Simulation summary

crystal  system  method  remark  quadrupole coupling C_Q of ⁷¹Ga [MHz]  field-gradient asymmetry η
amorphous InGaZnO4 of low density (5.53 g/cm³)  Ga atom (with a share of the trapped electrons; neighbours O at 1.85, 1.87 and 1.90 Å; nearest metal In at 2.65 Å; 1.79 Å from the defect) at an O vacancy (charge 0; the missing O was bonded to 3 In and 1 Ga; nearest metals In at 1.7 Å, Ga at 1.8 Å, In at 2.4 Å, In at 2.6 Å and Zn at 3.3 Å)  r2SCAN meta-GGA  such values missed their lab check; a learned potential made the glass  9.5  0.75